Computed values

rhombohedral In₃YTe₄ (space group R-3m)
functional: r2SCAN+rVV10
elastic constant C11: 61.2 GPa
elastic constant C12: 23.5 GPa
elastic constant C13: 28.3 GPa
elastic constant C33: 52.7 GPa
elastic constant C44: 20.3 GPa
elastic constant C14: -8.0 GPa

hexagonal InMgTm (space group P-62m)
functional: r2SCAN
elastic constant C11: 112 GPa
elastic constant C12: 27.9 GPa
elastic constant C13: 38.4 GPa
elastic constant C33: 114 GPa
elastic constant C44: 57.7 GPa

orthorhombic Pd₃CaO₆ (space group Cmmm)
functional: r2SCAN
elastic constant C44: 37.8 GPa
elastic constant C55: 51.4 GPa
elastic constant C66: 95.4 GPa

tetragonal RuAgO₄ (space group I-4)
functional: r2SCAN
elastic constant C16: -0.6 GPa

Ba2RhSn6 (space group P-3m1)
functional: r2SCAN
elastic constant C11: 61.6 GPa
elastic constant C12: 16.8 GPa
elastic constant C13: 26.6 GPa
elastic constant C33: 96.6 GPa
elastic constant C44: 27.9 GPa
elastic constant C14: 0.7 GPa

LuNiBC (space group P4/nmm)
functional: r2SCAN
elastic constant C11: 315 GPa
elastic constant C12: 105 GPa
elastic constant C13: 110 GPa
elastic constant C33: 319 GPa
elastic constant C44: 88.5 GPa
elastic constant C66: 154 GPa

tetragonal Mg₄SrGe₃ (space group P4/mmm)
functional: r2SCAN
elastic constant C11: 119 GPa
elastic constant C12: 14.6 GPa
elastic constant C13: 26.2 GPa
elastic constant C33: 110 GPa
elastic constant C44: 44.1 GPa
elastic constant C66: 35.7 GPa

rhombohedral RuAgO₃ (space group R-3)
functional: r2SCAN
remark: elastically unstable
elastic constant C15: 0.0 GPa

orthorhombic Al₂In₃La₃ (space group Cmcm)
functional: r2SCAN
elastic constant C11: 98.3 GPa
elastic constant C12: 47.5 GPa
elastic constant C13: 39.3 GPa
elastic constant C22: 100 GPa
elastic constant C23: 23.4 GPa
elastic constant C33: 113 GPa

tetragonal Mn₃GeC (space group I4/mcm)
functional: r2SCAN
elastic constant C11: 340 GPa
elastic constant C12: 70.3 GPa
elastic constant C13: 38.3 GPa
elastic constant C33: 315 GPa
elastic constant C44: 67.5 GPa
elastic constant C66: 71.9 GPa

orthorhombic Sn₂PtSr (space group Cmcm)
functional: r2SCAN
elastic constant C44: 32.1 GPa
elastic constant C55: 26.0 GPa
elastic constant C66: 15.3 GPa

tetragonal Rh₉NiFe₂ (space group P4/mmm)
functional: r2SCAN
elastic constant C11: 350 GPa
elastic constant C12: 199 GPa
elastic constant C13: 193 GPa
elastic constant C33: 352 GPa
elastic constant C44: 162 GPa
elastic constant C66: 165 GPa

orthorhombic V₂MnCs₂O₆Br₂ (space group Cmm2)
functional: r2SCAN+U
elastic constant C11: 68.4 GPa
elastic constant C12: 32.2 GPa
elastic constant C13: 14.9 GPa
elastic constant C22: 89.4 GPa
elastic constant C23: 29.2 GPa
elastic constant C33: 19.5 GPa

monoclinic Rb₅CsBr₆ (space group C2/m)
functional: r2SCAN+rVV10
elastic constant C11: 24.7 GPa
elastic constant C12: 8.2 GPa
elastic constant C13: 13.1 GPa
elastic constant C22: 24.6 GPa
elastic constant C23: 13.0 GPa
elastic constant C33: 19.7 GPa

monoclinic PtRhMg₄ (space group C2/m)
functional: r2SCAN
elastic constant C44: 65.4 GPa
elastic constant C55: 57.3 GPa
elastic constant C66: 71.6 GPa
elastic constant C15: -29.3 GPa
elastic constant C25: 0.5 GPa
elastic constant C35: -1.6 GPa

orthorhombic SnZr₃ (space group Cmcm)
functional: r2SCAN
elastic constant C44: 35.4 GPa
elastic constant C55: 64.9 GPa
elastic constant C66: 40.9 GPa